Computed values

| Crystal | Symmetry | Case | Theory | Remark | ⁹¹Zr isotropic hyperfine coupling constant [MHz] |
|---|---|---|---|---|---|
| ordered Hf0.5Zr0.5O2 | Pc, #7 | Sr atom occupying a Hf lattice site adjacent to a N atom occupying an O lattice site (Sr_Hf–N_O), polar orthorhombic phase, Hf and Zr in alternate (001) planes, charge +2, spin 1/2, on the O site with 2 Hf and 1 Zr at a mean 2.11 Å, about C1 symmetry, nucleus: Zr with 6 O at 1.99 to 2.48 Å and 1 N at 2.23 Å, 2.23 Å from the atom with the most spin | HSE06 hybrid DFT | the isotropic part is numerically unsure by about 3 MHz; the isotropic part lacks core polarization | -18.3 |
| monoclinic zirconium oxide | P21/c, #14 | interstitial H adjacent to a Mg atom occupying a Zr lattice site (H_i–Mg_Zr), charge 0, spin 1/2, about C1 symmetry, nucleus: Zr with 7 O at 2.05 to 2.31 Å, 2.12 Å from the atom with the most spin | DD-PBE0 on HSE06 geometries | this charge is never the stable one; the isotropic part is numerically unsure by about 3 MHz; the isotropic part lacks core polarization | 10.0 |